First-principles data

crystal, symmetry, theory, result, measured
RbAgLa2Br8, P2/m, r2SCAN+rVV10 shifted to the HSE06 gap, "n (λ = 589 nm, E at 40° to a) 1.83; n (E ∥ b, λ = 589 nm) 1.89; n(589 nm) at 44° from c 1.94", -
BiAlO3, R-3c, r2SCAN shifted to the HSE06 gap + spin-orbit coupling, refractive index perpendicular to the c axis at 589 nm 2.71; refractive index along the c axis at 589 nm 2.77, -
Pd2S3, Cmcm, r2SCAN+rVV10 shifted to the HSE06 gap, "RI at 589 nm (along a) 5.31; n (E ∥ b, λ = 589 nm) 4.01; refractive index along the c axis at 589 nm 4.75", -
C10H13NOS, P-1, r2SCAN+rVV10 shifted to the HSE06 gap, "n (λ = 589 nm, E at 45° to b) 1.57; RI at 589 nm (other vibration direction at 45° to the b-axis) 1.84; n(589 nm) at 44° from c 2.13", -
C10H14O3S2, P21, r2SCAN+rVV10 shifted to the HSE06 gap, "n (λ = 589 nm, E at 29° to a) 1.73; n(589 nm) at 23° from c 1.83; n (E ∥ b, λ = 589 nm) 1.84", -
AgAsSe2, P3m1, r2SCAN shifted to the HSE06 gap + spin-orbit coupling, refractive index perpendicular to the c axis at 589 nm 3.50; refractive index along the c axis at 589 nm 3.20, -
KVBrCl4, C2/m, r2SCAN+U+rVV10 shifted to the HSE06 gap, "n (E ∥ b, λ = 589 nm) 1.91; n (λ = 589 nm, E at 23° to a) 2.07; n(589 nm) at 48° from c 2.11", -
Ba2ScNbS6, R-3m, r2SCAN shifted to the HSE06 gap, refractive index perpendicular to the c axis at 589 nm 3.01; refractive index along the c axis at 589 nm 3.56, -
C14H14B2N2NiO8S4, P-1, r2SCAN+rVV10 shifted to the HSE06 gap, "n (λ = 589 nm, E at 48° to b) 1.84; n (λ = 589 nm, E at 41° to a) 2.10; n (λ = 589 nm, E at 43° to b) 2.52", -
CrAt2, C2/m, r2SCAN+rVV10 shifted to the HSE06 gap, "n(589 nm) at 52° from c 2.78; n (E ∥ b, λ = 589 nm) 2.82; n (λ = 589 nm, E at 27° to a) 3.80", -
Ca2InVO6, P21/c, r2SCAN shifted to the HSE06 gap, "n(589 nm) at 16° from c 2.42; n (λ = 589 nm, E at 51° to a) 2.45; n (E ∥ b, λ = 589 nm) 2.46", -
KBi3O4I2, Amm2, r2SCAN shifted to the HSE06 gap + spin-orbit coupling, "RI at 589 nm (along a) 2.76; n (E ∥ b, λ = 589 nm) 2.78; refractive index along the c axis at 589 nm 2.44", -
CsPaB2O6, Pmn21, r2SCAN shifted to the HSE06 gap, "RI at 589 nm (along a) 1.68; n (E ∥ b, λ = 589 nm) 1.71; refractive index along the c axis at 589 nm 1.71", -
C7H4N2O2Se, P21, r2SCAN+rVV10 shifted to the HSE06 gap, "589 nm index of refraction with vibration direction approximately normal to (100) 1.69; n (E ∥ b, λ = 589 nm) 2.05; n(589 nm) at 4° from c 2.43", -
EuAg2Te2, P-3m1, r2SCAN+rVV10 shifted to the HSE06 gap, refractive index perpendicular to the c axis at 589 nm 3.48; refractive index along the c axis at 589 nm 3.17, -
K2OsCl4F2, I4/mmm, r2SCAN+rVV10 shifted to the HSE06 gap, refractive index perpendicular to the c axis at 589 nm 1.84; refractive index along the c axis at 589 nm 1.72, -
LaMoO4Cl, P21/c, r2SCAN shifted to the HSE06 gap, "refractive index along the c axis at 589 nm 2.12; n (E ∥ b, λ = 589 nm) 2.14; RI at 589 nm (along a) 2.16", -
KFe(CO)3(CN)3, R-3, r2SCAN+rVV10 shifted to the HSE06 gap, refractive index perpendicular to the c axis at 589 nm 1.69; refractive index along the c axis at 589 nm 1.65, -
Ba2ScPaS6, P21/c, r2SCAN+rVV10 shifted to the HSE06 gap, "n(589 nm) at 15° from c 2.66; n (E ∥ b, λ = 589 nm) 2.66; n (λ = 589 nm, E at 50° to a) 2.67", -
BeGa2I4, Cm, r2SCAN+rVV10 shifted to the HSE06 gap, "refractive index at 589 nm normal to the ab plane 2.49; n (E ∥ b, λ = 589 nm) 2.56; RI at 589 nm (along a) 2.66", -
KCrAs2O7, P-1, r2SCAN+U shifted to the HSE06 gap, "n(589 nm) at 34° from c 1.76; n (λ = 589 nm, E at 26° to a) 1.76; n (λ = 589 nm, E at 38° to b) 1.79", -
Na4VO4(OH), Pnma, r2SCAN shifted to the HSE06 gap, "RI at 589 nm (along a) 1.71; n (E ∥ b, λ = 589 nm) 1.72; refractive index along the c axis at 589 nm 1.72", -
InCrS3, Cmc21, r2SCAN+rVV10 shifted to the HSE06 gap, "RI at 589 nm (along a) 3.15; n (E ∥ b, λ = 589 nm) 2.95; refractive index along the c axis at 589 nm 3.36", -
Sr4GeTeI2, P2/m, r2SCAN+rVV10 shifted to the HSE06 gap, "n (λ = 589 nm, E at 17° to a) 2.66; n (E ∥ b, λ = 589 nm) 2.52; n(589 nm) at 36° from c 2.81", -
SmHoBr3, C2/m, r2SCAN+rVV10 shifted to the HSE06 gap, "n (λ = 589 nm, E at 6° to a) 1.68; n (E ∥ b, λ = 589 nm) 2.24; refractive index n for 589 nm light polarised almost normal to the a–b plane 3.00", -
CuGaSnS4, I-4, r2SCAN shifted to the HSE06 gap, refractive index perpendicular to the c axis at 589 nm 3.06; refractive index along the c axis at 589 nm 2.84, -
Na3Y2BiSe6, C2/m, r2SCAN+rVV10 shifted to the HSE06 gap, "refractive index at 589 nm normal to the ab plane 2.62; n (E ∥ b, λ = 589 nm) 2.83; RI at 589 nm (along a) 2.83", -
MgCdPdO4, Imma, r2SCAN shifted to the HSE06 gap, "RI at 589 nm (along a) 2.37; n (E ∥ b, λ = 589 nm) 2.63; refractive index along the c axis at 589 nm 2.51", -
Au2InAlTe4, I-4, r2SCAN+rVV10 shifted to the HSE06 gap, refractive index perpendicular to the c axis at 589 nm 4.41; refractive index along the c axis at 589 nm 4.14, -
MgN2I2, C2/m, r2SCAN shifted to the HSE06 gap + spin-orbit coupling, "n(589 nm) at 21° from c 1.83; n (E ∥ b, λ = 589 nm) 1.89; n (λ = 589 nm, E at 13° to a) 1.93", -
Sr2ZnTiS5, Cmc21, r2SCAN shifted to the HSE06 gap, "RI at 589 nm (along a) 3.56; n (E ∥ b, λ = 589 nm) 3.35; refractive index along the c axis at 589 nm 2.81", -
ZnF2, Cmce, r2SCAN+rVV10 shifted to the HSE06 gap, "RI at 589 nm (along a) 1.52; n (E ∥ b, λ = 589 nm) 1.52; refractive index along the c axis at 589 nm 1.46", "ZnF2 (P42/mnm): refractive index 1.495 (at 589 nm, in the basal plane), refractive index 1.525 (at 589 nm, along c)"